DFT results

According to r²SCAN, CsKH$_4$ (P1, No. 1) has a density-of-states mass of conduction electrons of 0.84 mₑ, an effective density of states in the conduction band at room temperature of 1.9e+19 per cm³, an energy separation to the next conduction band of 0.90 eV, an effective mass of a hole (m*$_h$) of 2.0 mₑ, a valence band DOS mass of 3.3 mₑ and an effective density of states for holes at room temperature of 1.5e+20 per cm³. At the r²SCAN level, Ba$_4$GaNbO$_8$ (P2$_1$/c, No. 14) shows a density-of-states mass of conduction electrons of 4.1 mₑ, an effective density of states in the conduction band at room temperature of 2.1e+20 per cm³, an energy separation to the next conduction band of 0.00 eV, an effective mass of a hole (m*$_h$) of 13 mₑ, a valence band DOS mass of 11 mₑ and an effective density of states for holes at room temperature of 9.3e+20 per cm³. According to r2SCAN+rVV10, RbAgCdBr$_4$ (P2$_1$/m, No. 11) has a density-of-states mass of conduction electrons of 0.34 mₑ, an effective density of states in the conduction band at room temperature of 5.1e+18 per cm³, an energy separation to the next conduction band of 1.28 eV, an effective mass of a hole (m*$_h$) of 1.7 mₑ, a valence band DOS mass of 5.0 mₑ and an effective density of states for holes at room temperature of 2.8e+20 per cm³. According to r²SCAN, Th3PuN6 (P-1) has a density-of-states mass of conduction electrons of 15 mₑ, an effective density of states in the conduction band at room temperature of 1.5e+21 per cm³, a splitting between the lowest CB and the next like-spin CB of 0.11 eV, an effective mass of a hole (m*$_h$) of 8.6 mₑ, a valence band DOS mass of 6.3 mₑ and an effective density of states for holes at room temperature of 4e+20 per cm³. According to r2SCAN+rVV10, PbBi$_4$Te$_7$ (P$\bar{3}$m1, No. 164) has a density-of-states mass of conduction electrons of 0.29 mₑ, an effective density of states in the conduction band at room temperature of 3.9e+18 per cm³, an energy separation to the next conduction band of 0.18 eV, an effective mass of a hole (m*$_h$) of 0.28 mₑ, a valence band DOS mass of 0.29 mₑ and an effective density of states for holes at room temperature of 4e+18 per cm³. At the r2SCAN+U level, Yb$_2$Mn$_2$O$_7$ (Fd$\bar{3}$m, No. 227) shows a density-of-states mass of conduction electrons of 9.3 mₑ, an effective density of states in the conduction band at room temperature of 7.1e+20 per cm³, a splitting between the lowest CB and the next like-spin CB of 0.00 eV, a separation between the spin-up and spin-down conduction band minima of 0.55 eV, an effective mass of a hole (m*$_h$) of 6.3 mₑ and a valence band DOS mass of 5.7 mₑ. According to r2SCAN+rVV10, C$_{20}$H$_{14}$O$_{10}$Zn (P$\bar{1}$, No. 2) has a density-of-states mass of conduction electrons of 7.2 mₑ, an effective density of states in the conduction band at room temperature of 4.9e+20 per cm³, an energy separation to the next conduction band of 0.32 eV, an effective mass of a hole (m*$_h$) of 8.4 mₑ, a valence band DOS mass of 11 mₑ and an effective density of states for holes at room temperature of 9.8e+20 per cm³. According to r2SCAN+rVV10, NaCeTeS (R3m, No. 160) has a density-of-states mass of conduction electrons of 22 mₑ, an effective density of states in the conduction band at room temperature of 2.6e+21 per cm³, a splitting between the lowest CB and the next like-spin CB of 0.01 eV, a valence band DOS mass of 28 mₑ, an effective density of states for holes at room temperature of 3.7e+21 per cm³ and an energy separation to the next valence band of the same spin of 0.93 eV. According to r2SCAN+U, SrNiReO6 (C2) has a density-of-states mass of conduction electrons of 3.1 mₑ, an effective density of states in the conduction band at room temperature of 1.3e+20 per cm³, a splitting between the lowest CB and the next like-spin CB of 1.03 eV, a separation between the spin-up and spin-down conduction band minima of 0.79 eV, an effective mass of a hole (m*$_h$) of 6.3 mₑ and a valence band DOS mass of 6.1 mₑ. At the r2SCAN+U level, Sr$_4$MnRuO$_8$ (Cmmm, No. 65) shows a density-of-states mass of conduction electrons of 13 mₑ, an effective density of states in the conduction band at room temperature of 1.1e+21 per cm³, a splitting between the lowest CB and the next like-spin CB of 0.00 eV, an effective mass of a hole (m*$_h$) of 0.51 mₑ, a valence band DOS mass of 1.7 mₑ and an effective density of states for holes at room temperature of 5.4e+19 per cm³. At the r²SCAN level, RbK2TbV2O8 (P-3m1) shows a density-of-states mass of conduction electrons of 2.6 mₑ, an effective density of states in the conduction band at room temperature of 1.1e+20 per cm³, an energy separation to the next conduction band of 0.00 eV, an effective mass of a hole (m*$_h$) of 3.7 mₑ, a valence band DOS mass of 10 mₑ and an effective density of states for holes at room temperature of 8.2e+20 per cm³. At the r2SCAN+rVV10 level, C$_{13}$H$_{15}$BrO$_3$ (P2$_1$, No. 4) shows a density-of-states mass of conduction electrons of 6.7 mₑ, an effective density of states in the conduction band at room temperature of 4.4e+20 per cm³, an energy separation to the next conduction band of 0.00 eV, an effective mass of a hole (m*$_h$) of 9.2 mₑ, a valence band DOS mass of 12 mₑ and an effective density of states for holes at room temperature of 1e+21 per cm³. According to r2SCAN+rVV10, In$_2$PoS$_2$ (I4$_1$md, No. 109) has a density-of-states mass of conduction electrons of 0.20 mₑ, an effective density of states in the conduction band at room temperature of 2.3e+18 per cm³, an energy separation to the next conduction band of 0.67 eV, an effective mass of a hole (m*$_h$) of 3.3 mₑ, a valence band DOS mass of 7.6 mₑ and an effective density of states for holes at room temperature of 5.3e+20 per cm³. According to r2SCAN+rVV10, CoAu$_3$(NH$_3$)$_6$(CN)$_6$·2H$_2$O (P$\bar{1}$, No. 2) has a density-of-states mass of conduction electrons of 4.2 mₑ, an effective density of states in the conduction band at room temperature of 2.2e+20 per cm³, an energy separation to the next conduction band of 0.06 eV, an effective mass of a hole (m*$_h$) of 3.8 mₑ, a valence band DOS mass of 4.2 mₑ and an effective density of states for holes at room temperature of 2.2e+20 per cm³. At the r2SCAN+rVV10 level, RbLiSbCl$_6$ (P312, No. 149) shows a density-of-states mass of conduction electrons of 3.5 mₑ, an effective density of states in the conduction band at room temperature of 1.7e+20 per cm³, a splitting between the lowest CB and the next like-spin CB of 3.61 eV, an effective mass of a hole (m*$_h$) of 32 mₑ, a valence band DOS mass of 19 mₑ and an effective density of states for holes at room temperature of 2.1e+21 per cm³. At the r2SCAN+rVV10 level, K$_2$PmInCl$_6$ (R3, No. 146) shows a density-of-states mass of conduction electrons of 7.4 mₑ, an effective density of states in the conduction band at room temperature of 5.1e+20 per cm³, an energy separation to the next conduction band of 0.08 eV, an effective mass of a hole (m*$_h$) of 2.0 mₑ, a valence band DOS mass of 2.2 mₑ and an effective density of states for holes at room temperature of 8.2e+19 per cm³. According to r²SCAN, Lu(TeO$_3$)F (P2$_1$/m, No. 11) has a density-of-states mass of conduction electrons of 1.8 mₑ, an effective density of states in the conduction band at room temperature of 5.9e+19 per cm³, an energy separation to the next conduction band of 1.54 eV, an effective mass of a hole (m*$_h$) of 2.1 mₑ, a valence band DOS mass of 6.3 mₑ and an effective density of states for holes at room temperature of 4e+20 per cm³. At the r²SCAN level, Sm$_6$IrO$_{12}$ (R$\bar{3}$, No. 148) shows a density-of-states mass of conduction electrons of 14 mₑ, an effective density of states in the conduction band at room temperature of 1.3e+21 per cm³, a splitting between the lowest CB and the next like-spin CB of 0.01 eV, an effective mass of a hole (m*$_h$) of 5.5 mₑ, a valence band DOS mass of 6.0 mₑ and an effective density of states for holes at room temperature of 3.7e+20 per cm³. According to r2SCAN+rVV10, Cs$_3$Sm$_2$DySe$_6$ (C2/m, No. 12) has a density-of-states mass of conduction electrons of 1.2 mₑ, an effective density of states in the conduction band at room temperature of 3.2e+19 per cm³, an energy separation to the next conduction band of 0.49 eV, an effective mass of a hole (m*$_h$) of 0.79 mₑ, a valence band DOS mass of 1.5 mₑ and an effective density of states for holes at room temperature of 4.4e+19 per cm³. According to r²SCAN, rhombohedral Ca$_3$SiO$_5$ (R3m, No. 160) has a density-of-states mass of conduction electrons of 0.53 mₑ, an effective density of states in the conduction band at room temperature of 9.7e+18 per cm³, an energy separation to the next conduction band of 1.28 eV, an effective mass of a hole (m*$_h$) of 3.6 mₑ, a valence band DOS mass of 4.7 mₑ and an effective density of states for holes at room temperature of 2.6e+20 per cm³. According to r2SCAN+rVV10, C$_6$H$_6$N$_2$O$_2$ (P2$_1$/c, No. 14) has a density-of-states mass of conduction electrons of 2.5 mₑ, an effective density of states in the conduction band at room temperature of 9.8e+19 per cm³, an energy separation to the next conduction band of 0.06 eV, an effective mass of a hole (m*$_h$) of 4.7 mₑ, a valence band DOS mass of 13 mₑ and an effective density of states for holes at room temperature of 1.2e+21 per cm³. At the r2SCAN+U+rVV10 level, Rb$_2$CoMnBr$_6$ (P$\bar{1}$, No. 2) shows a density-of-states mass of conduction electrons of 0.93 mₑ, an effective density of states in the conduction band at room temperature of 2.3e+19 per cm³, a splitting between the lowest CB and the next like-spin CB of 0.14 eV, a separation between the spin-up and spin-down conduction band minima of 1.17 eV, an effective mass of a hole (m*$_h$) of 1.8 mₑ and a valence band DOS mass of 2.6 mₑ. At the r2SCAN+rVV10 level, FrK$_3$S$_2$ (Pmc2$_1$, No. 26) shows a density-of-states mass of conduction electrons of 0.30 mₑ, an effective density of states in the conduction band at room temperature of 4.2e+18 per cm³, an energy separation to the next conduction band of 1.01 eV, an effective mass of a hole (m*$_h$) of 3.0 mₑ, a valence band DOS mass of 2.6 mₑ and an effective density of states for holes at room temperature of 1.1e+20 per cm³. According to r²SCAN, Ac(CN$_2$)I (P2$_1$/m, No. 11) has a density-of-states mass of conduction electrons of 1.8 mₑ, an effective density of states in the conduction band at room temperature of 5.8e+19 per cm³, an energy separation to the next conduction band of 0.50 eV, an effective mass of a hole (m*$_h$) of 0.94 mₑ, a valence band DOS mass of 1.8 mₑ and an effective density of states for holes at room temperature of 5.9e+19 per cm³. At the r²SCAN level, CoP$_2$ (P2$_1$/c, No. 14) shows a density-of-states mass of conduction electrons of 5.6 mₑ, an effective density of states in the conduction band at room temperature of 3.3e+20 per cm³, an energy separation to the next conduction band of 0.00 eV, an effective mass of a hole (m*$_h$) of 0.61 mₑ, a valence band DOS mass of 0.81 mₑ and an effective density of states for holes at room temperature of 1.8e+19 per cm³. At the r2SCAN+U+rVV10 level, InTi$_2$I$_6$ (C2, No. 5) shows a density-of-states mass of conduction electrons of 5.7 mₑ, an effective density of states in the conduction band at room temperature of 3.4e+20 per cm³, a splitting between the lowest CB and the next like-spin CB of 0.03 eV, a separation between the spin-up and spin-down conduction band minima of 0.77 eV, an effective mass of a hole (m*$_h$) of 7.5 mₑ and a valence band DOS mass of 8.0 mₑ. At the r2SCAN+rVV10 level, K$_2$DySbTe$_4$ (P2/m, No. 10) shows a density-of-states mass of conduction electrons of 0.31 mₑ, an effective density of states in the conduction band at room temperature of 4.4e+18 per cm³, an energy separation to the next conduction band of 0.63 eV, an effective mass of a hole (m*$_h$) of 0.88 mₑ, a valence band DOS mass of 2.2 mₑ and an effective density of states for holes at room temperature of 8.5e+19 per cm³. At the r2SCAN+rVV10 level, Na$_2$La$_2$PaSe$_6$ (C2/m, No. 12) shows a density-of-states mass of conduction electrons of 2.5 mₑ, an effective density of states in the conduction band at room temperature of 9.7e+19 per cm³, a splitting between the lowest CB and the next like-spin CB of 0.00 eV, a separation between the spin-up and spin-down conduction band minima of 0.09 eV, a valence band DOS mass of 14 mₑ and an effective density of states for holes at room temperature of 1.3e+21 per cm³. At the r2SCAN+rVV10 level, C$_7$H$_9$Br$_4$NTi (Aea2, No. 41) shows a density-of-states mass of conduction electrons of 16 mₑ, an effective density of states in the conduction band at room temperature of 1.6e+21 per cm³, an energy separation to the next conduction band of 0.00 eV, an effective mass of a hole (m*$_h$) of 12 mₑ, a valence band DOS mass of 9.8 mₑ and an effective density of states for holes at room temperature of 7.7e+20 per cm³. According to r²SCAN, K$_3$LiPb$_3$O$_8$ (R$\bar{3}$m, No. 166) has a density-of-states mass of conduction electrons of 0.40 mₑ, an effective density of states in the conduction band at room temperature of 6.4e+18 per cm³, an energy separation to the next conduction band of 1.91 eV, an effective mass of a hole (m*$_h$) of 11 mₑ, a valence band DOS mass of 20 mₑ and an effective density of states for holes at room temperature of 2.3e+21 per cm³. At the r²SCAN level, La2O3 (R-3c) shows a density-of-states mass of conduction electrons of 0.66 mₑ, an effective density of states in the conduction band at room temperature of 1.4e+19 per cm³, an energy separation to the next conduction band of 0.73 eV, an effective mass of a hole (m*$_h$) of 1.7 mₑ, a valence band DOS mass of 6.4 mₑ and an effective density of states for holes at room temperature of 4e+20 per cm³. At the r²SCAN level, Ba$_3$SiN$_3$H (Cmce, No. 64) shows a density-of-states mass of conduction electrons of 4.1 mₑ, an effective density of states in the conduction band at room temperature of 2.1e+20 per cm³, an energy separation to the next conduction band of 0.00 eV, an effective mass of a hole (m*$_h$) of 1.6 mₑ, a valence band DOS mass of 3.4 mₑ and an effective density of states for holes at room temperature of 1.6e+20 per cm³.